Calculations on Zn<sub>3</sub>CuRh<sub>2</sub>U<sub>3</sub>H<sub>2</sub> in P-62m with r²SCAN yield a magnetic moment per atom of 0.00 μB per atom.

Calculations on ZrLi<sub>2</sub>F<sub>6</sub> in Fddd with r²SCAN yield a magnetic moment per atom of 0.00 μB per atom.

Calculations on PdMn<sub>2</sub>Ba<sub>6</sub>Te<sub>3</sub>O<sub>18</sub> in Immm with r²SCAN+U (remark: the magnetic order is undecided) yield a magnetic moment per atom of 0.27 μB per atom.

Calculations on gamma-TiH in P42/mmc with PBE yield a magnetic moment per atom of 0.00 μB per atom.

With r²SCAN+rVV10, we obtain for AuCuI<sub>4</sub> in C2/c a magnetic moment per atom of 0.00 μB per atom.

With r²SCAN, we obtain for Ir<sub>3</sub>Th<sub>7</sub> in P6<sub>3</sub>mc a magnetic moment per atom of 0.00 μB per atom.

Calculations on PdZnTeO<sub>6</sub> in P312 with r²SCAN yield a magnetic moment per atom of 0.00 μB per atom.

Calculations on CaGdAg2Ge2 in P3m1 with PBE yield a magnetic moment per atom of 0.00 μB per atom.

Calculations on Nb2RuPdSn2 in I-42d with PBE yield a magnetic moment per atom of 0.00 μB per atom.

Calculations on RhY<sub>3</sub>Te<sub>4</sub> in Cc with r²SCAN+rVV10 yield a magnetic moment per atom of 0.00 μB per atom.

Calculations on Ba<sub>2</sub>AgNaO<sub>4</sub> in P4/mmm with r²SCAN yield a magnetic moment per atom of 0.00 μB per atom.

With HSE06, we obtain for K2As in P42/mnm a magnetic moment per atom of 0.00 μB per atom.